First-principles data

| Compound | Space group | Functional | Result |
|---|---|---|---|
| Zr$_{2}$AuZn$_{2}$ | P4/mbm, #127 | r²SCAN | 4d orbital population per Zr atom (occupied states) 3.4; band center ε_4d − E$_{F}$ of occupied Zr states -1.64 eV; 5d orbital population per Au atom (occupied states) 9.6; band center ε_5d − E$_{F}$ of occupied Au states -4.85 eV; 3d orbital population per Zn atom (occupied states) 9.9; band center ε_3d − E$_{F}$ of occupied Zn states -7.30 eV |
| Bi$_{2}$SnS$_{4}$ | Pnma, #62 | r2SCAN+rVV10 | 6s orbital population per Bi atom (occupied states) 2.0; DOS-weighted average of E − E$_{VBM}$ over occupied Bi 6s states -10.37 eV; 6p orbital population per Bi atom (occupied states) 2.2; 5s orbital population per Sn atom (occupied states) 1.9; DOS-weighted average of E − E$_{VBM}$ over occupied Sn 5s states -5.28 eV; 5p orbital population per Sn atom (occupied states) 1.7 |
| NaLa$_{2}$CoO$_{6}$ | P2$_{1}$/c, #14 | r2SCAN+U | 2p orbital population per O atom (occupied states) 4.8; DOS-weighted average of E − E$_{VBM}$ over occupied O 2p states -1.82 eV |
| Ba$_{2}$Pt$_{6}$InAs | R$\bar{3}$m, #166 | r²SCAN | 5p orbital population per In atom (occupied states) 2.4; band center ε_5p − E$_{F}$ of occupied In states -3.23 eV; 4s orbital population per As atom (occupied states) 1.5; band center ε_4s − E$_{F}$ of occupied As states -12.67 eV; 4p orbital population per As atom (occupied states) 3.7; band center ε_4p − E$_{F}$ of occupied As states -4.83 eV |
| CaZrIr$_{4}$Si$_{4}$ | P4/mmm, #123 | r²SCAN | 4d orbital population per Zr atom (occupied states) 3.0; band center ε_4d − E$_{F}$ of occupied Zr states -2.60 eV; 5d orbital population per Ir atom (occupied states) 8.1; band center ε_5d − E$_{F}$ of occupied Ir states -3.79 eV; 3p orbital population per Si atom (occupied states) 3.0; band center ε_3p − E$_{F}$ of occupied Si states -4.64 eV |
| Pb2EuAl3O8 | Pn-3m | r²SCAN | 4f orbital population per Eu atom (occupied states) 6.2; DOS-weighted average of E − E$_{VBM}$ over occupied Eu 4f states -0.93 eV; 3p orbital population per Al atom (occupied states) 0.7; DOS-weighted average of E − E$_{VBM}$ over occupied Al 3p states -3.48 eV; 2p orbital population per O atom (occupied states) 5.1; DOS-weighted average of E − E$_{VBM}$ over occupied O 2p states -2.35 eV |
| C$_{20}$H$_{12}$F$_{4}$N$_{2}$ | P2$_{1}$/c, #14 | r2SCAN+rVV10 | 2p orbital population per C atom (occupied states) 2.7; DOS-weighted average of E − E$_{VBM}$ over occupied C 2p states -5.28 eV; 1s orbital population per H atom (occupied states) 0.7; DOS-weighted average of E − E$_{VBM}$ over occupied H 1s states -6.24 eV; 2p orbital population per N atom (occupied states) 3.5; DOS-weighted average of E − E$_{VBM}$ over occupied N 2p states -3.66 eV |
| MgAg$_{8}$Sn$_{2}$ | C2/m, #12 | r²SCAN | 4d orbital population per Ag atom (occupied states) 9.9; band center ε_4d − E$_{F}$ of occupied Ag states -5.12 eV; 5s orbital population per Sn atom (occupied states) 1.7; band center ε_5s − E$_{F}$ of occupied Sn states -7.30 eV; 5p orbital population per Sn atom (occupied states) 3.1; band center ε_5p − E$_{F}$ of occupied Sn states -3.45 eV |
| NiPtCu | Imm2, #44 | r²SCAN | 3d orbital population per Ni atom (occupied states) 8.7; band center ε_3d − E$_{F}$ of occupied Ni states -2.20 eV; 5d orbital population per Pt atom (occupied states) 9.1; band center ε_5d − E$_{F}$ of occupied Pt states -3.61 eV; 3d orbital population per Cu atom (occupied states) 9.7; band center ε_3d − E$_{F}$ of occupied Cu states -2.77 eV |
| CsDySiS$_{4}$ | P2$_{1}$2$_{1}$2$_{1}$, #19 | r2SCAN+rVV10 | 5p orbital population per Cs atom (occupied states) 6.0; DOS-weighted average of E − E$_{VBM}$ over occupied Cs 5p states -7.34 eV; 5d orbital population per Dy atom (occupied states) 1.7; 3p orbital population per Si atom (occupied states) 2.2; 3p orbital population per S atom (occupied states) 4.8; DOS-weighted average of E − E$_{VBM}$ over occupied S 3p states -1.79 eV |
| TbWC$_{2}$ | Pnma, #62 | r²SCAN | 5d orbital population per Tb atom (occupied states) 2.1; 5d orbital population per W atom (occupied states) 4.5; 2p orbital population per C atom (occupied states) 3.2; band center ε_2p − E$_{F}$ of occupied C states -3.61 eV |
| K2AuAsI6 | R3 | r2SCAN+rVV10 | 3p orbital population per K atom (occupied states) 6.0; DOS-weighted average of E − E$_{VBM}$ over occupied K 3p states -13.28 eV; 5d orbital population per Au atom (occupied states) 9.8; DOS-weighted average of E − E$_{VBM}$ over occupied Au 5d states -2.55 eV; 4s orbital population per As atom (occupied states) 2.0; DOS-weighted average of E − E$_{VBM}$ over occupied As 4s states -10.22 eV |